DFT results

Task: estimate the r²SCAN result for the Sn-O pair (Sn_Si–O_i) in quartz (SiO2) (P3221) (charge +2, C1 symmetry, atom: the defect's O, with 1 O as neighbours).
Answer: largest eigenvalue of the on-site force-constant matrix (all other atoms held fixed) 65.0 eV/Å², self-force constant along the middle principal axis with the rest of the lattice frozen 2.75 eV/Å² and smallest eigenvalue of the on-site force-constant matrix with all other atoms held fixed 0.56 eV/Å²

Task: estimate the r²SCAN result for N in an interstitial position in Si (charge +1, C2v symmetry, atom: the defect's N, with 3 Si as neighbours).
Answer: largest eigenvalue of the on-site force-constant matrix (all other atoms held fixed) 29.4 eV/Å², self-force constant along the middle principal axis with the rest of the lattice frozen 27.4 eV/Å² and smallest eigenvalue of the on-site force-constant matrix with all other atoms held fixed 3.57 eV/Å²

Q: What does r²SCAN give for N in an interstitial position in 4H-SiC (P63mc) (4H polytype, charge 0, Cs symmetry, atom: the defect's N, with 1 C and 2 Si as neighbours)?
A: The largest eigenvalue of the on-site force-constant matrix (all other atoms held fixed) is 50.8 eV/Å², the self-force constant along the middle principal axis with the rest of the lattice frozen is 44.6 eV/Å² and the smallest eigenvalue of the on-site force-constant matrix with all other atoms held fixed is 5.52 eV/Å².

Task: estimate the r²SCAN result for the N-N pair (N_O–N_O) in monoclinic HfO2 (P21/c) (charge +4, at a 3-fold site of O, C1 symmetry, atom: one of the defect's two N, with 1 N and 3 Hf as neighbours).
Answer: largest eigenvalue of the on-site force-constant matrix (all other atoms held fixed) 130.8 eV/Å², self-force constant along the middle principal axis with the rest of the lattice frozen 6.39 eV/Å² and smallest eigenvalue of the on-site force-constant matrix with all other atoms held fixed 3.29 eV/Å²